Calculated properties

| Crystal | Symmetry | System | Functional | Remark | Result |
|---|---|---|---|---|---|
| Sn<sub>2</sub>Sc<sub>2</sub>Mg | No. 127 | (100) surface plane, 7.4 Å film | HSE06 | - | electronic density of states near the Fermi level (within about 0.2 eV) 0.444 states/eV per atom |
| ScPt2Si2 | P4/nmm | - | GGA-PBEsol | - | electronic density of states near the Fermi level (within about 0.2 eV) 0.437 states/eV per atom; Voigt–Reuss–Hill shear modulus 56.68 GPa; E<sub>VRH</sub> 153.5 GPa; elastic stiffness coefficient c<sub>11</sub> 215.9 GPa; elastic stiffness coefficient c<sub>12</sub> 136.1 GPa; elastic stiffness coefficient c<sub>13</sub> 157.3 GPa |
| AlPtCa | No. 57 | (010) surface plane, 3.8 Å film | GGA-PBEsol | - | electronic density of states near the Fermi level (within about 0.2 eV) 0.608 states/eV per atom |
| In<sub>3</sub>AsS<sub>2</sub> | No. 71 | (001) surface plane, 11.9 Å film | HSE06 | - | electronic density of states near the Fermi level (within about 0.2 eV) 0.263 states/eV per atom |
| Ga<sub>4</sub>Rh<sub>5</sub>Ta | No. 123 | (110) surface plane, 6.2 Å film | r²SCAN+SOC | doubtful | electronic density of states near the Fermi level (within about 0.2 eV) 0.624 states/eV per atom |
| Pt<sub>4</sub>CoV<sub>5</sub> | No. 123 | (110) surface plane, 5.6 Å film | r²SCAN | - | electronic density of states near the Fermi level (within about 0.2 eV) 1.067 states/eV per atom |
| IrLa | No. 194 | (10-10) surface plane, 11.5 Å film | vdW-DF-cx | - | electronic density of states near the Fermi level (within about 0.2 eV) 0.512 states/eV per atom |
| Ni<sub>2</sub>YbP<sub>2</sub> | No. 139 | (100) surface plane, 7.7 Å film | r²SCAN | doubtful | electronic density of states near the Fermi level (within about 0.2 eV) 1.078 states/eV per atom |
| NiPtW | No. 107 | - | r²SCAN | - | electronic density of states near the Fermi level (within about 0.2 eV) 0.826 states/eV per atom; ⟨v<sub>F</sub>⟩ 4.016 10⁵ m/s |
| Ta<sub>3</sub>AsP<sub>2</sub> | No. 187 | (11-20) surface plane, 6.6 Å film | GGA-PBEsol | - | electronic density of states near the Fermi level (within about 0.2 eV) 0.286 states/eV per atom |
| Mn3Ni | I4/mmm | (100) surface, 7.0 Å film | GGA-PBEsol | doubtful | electronic density of states near the Fermi level (within about 0.2 eV) 1.224 states/eV per atom; spin polarization near the Fermi level -27.04 %; maximum site-projected spin moment 2.743 μ_B |
| NiIrCr | - | thin film exposing the (010) face, about 8 Å thick (on the ordered crystal's own axes), with V for the outermost Cr | LDA | - | electronic density of states near the Fermi level (within about 0.2 eV) 0.998 states/eV per atom |
| NiInSb | No. 216 | (110) surface plane, 4.4 Å film | LDA | - | electronic density of states near the Fermi level (within about 0.2 eV) 0.605 states/eV per atom |
| CuZrGeAs | No. 129 | (100) surface plane, 3.7 Å film | GGA-PBEsol | - | electronic density of states near the Fermi level (within about 0.2 eV) 0.523 states/eV per atom |
| Cu3Au-type Ir<sub>3</sub>V | - | - | HSE12s | - | electronic density of states near the Fermi level (within about 0.2 eV) 0.323 states/eV per atom; ⟨v<sub>F</sub>⟩ 7.083 10⁵ m/s |
| InLa<sub>3</sub>Ge | No. 69 | (110) surface plane, 8.7 Å film | HISS | - | electronic density of states near the Fermi level (within about 0.2 eV) 0.757 states/eV per atom |